Calculated properties

[r²SCAN] orthorhombic rhodium monosilicide, without spin polarization: density = 7.96 g/cm³, cohesive energy = 5.90 eV/atom, states at Fermi level = 0.27 per eV per atom [measured: RhSi (MnP type, Pnma): density = 8.071 g/cm³ (X-ray density)]
[r2SCAN with spin-orbit coupling] I₄O₈Pb₅Ta₂ [P1]: Rashba coefficient of the conduction edge in r2SCAN = 1.66 eV Å, share of the conduction edge's spins on one axis in r2SCAN = 89 %, overall share of the conduction edge's spins on one axis in r2SCAN = 69 %, valley splitting of the valence edge in r2SCAN = 0.000 meV
[PBEsol+U+V] Mo3O3Cl11 [P1], element: Mo: mean U by linear response = 3.43 eV, mean V to the ligands by linear response = 0.43 eV, d share of the valence-band top by PBEsol+U+V = 33 %
[r²SCAN] Li₂Mn₃O₁₂Te₂ [R-3]: magnetic moment = 0.00 μB/atom
[r2SCAN+U] FeMn₂O₆ [P3]: volume = 9.3 Å³/atom
[r²SCAN] BaIn₄Pt [Cmcm]: volume = 25.9 Å³/atom
[r2SCAN+U] Cl₂CoO₂Sr₂ [I4/mmm]: computed band gap = 2.88 eV
[r²SCAN] FeLi₂N₃Sr₃ [Pmmm]: computed band gap = 0.85 eV
[HSE06] BaF₄Sr [I4₁/amd]: computed least direct gap = 8.92 eV
[r²SCAN] F₆RhTl₂ [I4/mmm]: density = 6.70 g/cm³, energy above competing phases = 19 meV/atom, cohesive energy = 3.57 eV/atom
[r²SCAN] AuF₈Sn [Cc]: magnetic moment = 0.00 μB/atom
[r2SCAN+rVV10] KReN2 [R-3m]: magnetic moment = 0.00 μB/atom
[r²SCAN] Cs₂Cu₃S₄ [Fmmm]: volume = 26.2 Å³/atom
[r2SCAN+U] lithium iron dioxide (LiFeO₂) [C2/m]: density = 4.38 g/cm³, energy above competing phases = 7 meV/atom [measured: LiFeO2 (cubic, Fm-3m): density = 4.368 g/cm³ (single crystal)]
[r²SCAN] O₇SrV₂Zn [P2₁/c]: magnetic moment = 0.00 μB/atom
[r2SCAN+U] CrMgO₂ [P2/c]: volume = 10.2 Å³/atom
[DD-r2SCANH with spin-orbit coupling] Mg2ZnN2 [C2/c]: excess of the least direct gap over the band gap by DD-r2SCANH = 0.02 eV
[r²SCAN] AcAsOSe₂ [P2₁/m]: density = 6.30 g/cm³, energy above competing phases = 22 meV/atom, cohesive energy = 4.60 eV/atom
[PBE] CaTe₂ [Pnnm]: formation energy = -0.98 eV/atom
[r²SCAN] CrN₃Th [P4mm]: formation energy = -1.06 eV/atom
[r2SCAN+rVV10] Br₃K₂Rb [I4/m]: magnetic moment = 0.00 μB/atom
[r²SCAN] KORb [Pnma]: computed band gap = 2.85 eV
[r2SCAN+U] CsF₆GaMn [Imma]: largest atomic moment = 4.22 μB, magnetisation = 0.00 T, lead of parallel spins over the best other order = -8 meV per magnetic atom
[r2SCAN+U] F₃Fe₇O₉ [R3]: density = 4.89 g/cm³